{"compound": "AuInO₆Sc₂", "space_group": "P1̄, no. 2", "method": "r2SCAN meta-GGA", "volume [Å^3/atom]": 11.8}
{"compound": "AuIn₄Pd₂", "space_group": "C2/m, no. 12", "system": "+4.5% [010]/[001] shear strain", "method": "BLYP", "mean density of states in a window of roughly ±0.2 eV centred on E_F [states/eV per atom]": 0.429, "E(ε) − E(0) [meV per atom]": 2.583, "τ [GPa]": 0.767}
{"compound": "S₃ScSe₃Y₅", "space_group": "Cm, no. 8", "method": "DFT (PBEsol)", "mean density of states in a window of roughly ±0.4 eV centred on E_F [states/eV per atom]": 0.270, "modulus of rigidity (Hill average) [GPa]": 54.46, "Hill-averaged Young's modulus [GPa]": 136.7, "highest Γ-point phonon frequency of the simulation cell [cm⁻¹]": 338.1, "mixing enthalpy with respect to R3m Sc₂SeS and R3m Y₂SeS [meV per atom]": 16.54, "ν_VRH": 0.255}
{"compound": "BeMg3SeTe2S", "space_group": "Cm", "method": "r2SCAN meta-GGA", "E_form [eV per atom]": -1.02}
{"compound": "BaCuIn", "space_group": "P6̄m2, no. 187", "method": "r2SCAN meta-GGA", "in-plane ρ_0 × λ (⊥ c) [10⁻¹⁶ Ω m²]": 16.53, "ρ_0 × λ (∥ c) [10⁻¹⁶ Ω m²]": 12.84}
{"compound": "ordered Al₀.₅Ga₀.₅NbSb", "space_group": "P4̄m2, no. 115", "method": "r2SCAN meta-GGA", "E_form [eV per atom]": -0.29}
{"compound": "L12-ordered Fe₃Pt", "method": "HSE06 hybrid DFT", "calculated band gap [eV]": 0.00}
{"compound": "O₈PtSSe", "space_group": "Cm, no. 8", "system": "(010) plane strained biaxially by +1.6%", "method": "r2SCAN+rVV10", "calculated direct band gap [eV]": 2.276}
{"compound": "F₂Ra₂Se", "space_group": "I4/mmm, no. 139", "method": "MS-PBEl", "m_e* [mₑ]": 0.27}
{"compound": "Al₂O₆SrTi", "space_group": "R3̄, no. 148", "method": "rigid-ion Morse (force field)", "modulus of rigidity (Hill average) [GPa]": 50.18, "Hill-averaged Young's modulus [GPa]": 129.6, "elastic tensor component C11 [GPa]": 283.0, "elastic tensor component C12 [GPa]": 109.0, "elastic tensor component C13 [GPa]": 43.69, "elastic tensor component C33 [GPa]": 107.9}
{"compound": "YScIn2N4", "space_group": "R-3m", "method": "DFT (PBEsol)", "bulk modulus [GPa]": 183}
{"compound": "γ-CsI₃Pb", "system": "uniaxial strain ε = -2.4% along [100]", "method": "HSE06 hybrid DFT", "longest Cs–X distance (X = first-shell neighbor) [Å]": 4.268}
{"compound": "CaO₂Zn", "space_group": "Cmcm, no. 63", "method": "HSE06 hybrid DFT", "calculated direct band gap [eV]": 3.841}
{"compound": "ordered InP₀.₅As₀.₅", "space_group": "P3m1, no. 156", "system": "ε_biax = +2.4% in the (0001) plane, all other strains zero", "method": "OFR2", "E(ε) − E(0) [meV per atom]": 12.79, "average in-plane normal stress (+ tensile, − compressive) [GPa]": 3.264}
{"compound": "GeMgS₂", "space_group": "P6₃mc, no. 186", "system": "fixed MgSnS₂ cell", "method": "r2SCAN0", "calculated band gap [eV]": 2.92}
{"compound": "Br₃SbSr₃", "space_group": "Pm3̄m, no. 221", "method": "TASK", "hole effective mass m_h* harmonically averaged over directions [mₑ]": 0.454}